1. CoCu2Al2 (space group Imm2): DFT (PBE) calculated band gap 0.00 eV
2. GaAlAsSb (space group R3m): DFT (PBEsol) calculated band gap 0.19 eV
3. GaN: DFT (PBEsol) calculated band gap 1.90 eV; vs measured: band gap = 3.4 eV (bulk)
4. Cd4MnS5 (space group R3m), biaxially strained by -3% in the (0001) plane: LDA+U calculated band gap 0.57 eV
5. Na3Li3Cl4I2 (space group P2/m), biaxially strained by +1.5% in the (100) plane: PBEsol+D3(BJ) calculated band gap 2.88 eV
6. W2MoO9 (space group Cmmm), +2.25% shear strain between [001] and [100]: DFT (PBEsol) calculated band gap 0.21 eV
7. Ag2PtF6 (space group P-3m1): r2SCAN meta-GGA calculated band gap 2.38 eV
8. PtPdGeSi (space group Pmn2_1), +2% uniaxial strain parallel to [001]: DFT (PBEsol) calculated band gap 0.00 eV
9. Sr2RuNbO6 (space group P4/mmm), under an applied pressure of 1.5 GPa: DFT (PBEsol) calculated band gap 0.00 eV
10. AlB3As4 (space group Imm2): PBE0@PBE calculated band gap 1.13 eV
11. InGa2AlO6 (space group Cm), at 12 GPa: r2SCAN meta-GGA calculated band gap 3.14 eV
12. Cd3HgZn2Se6 (space group Cm): DFT-LDA (remark: doubtful: the gap is so narrow that the bands may be crossed or inverted) calculated band gap 0.13 eV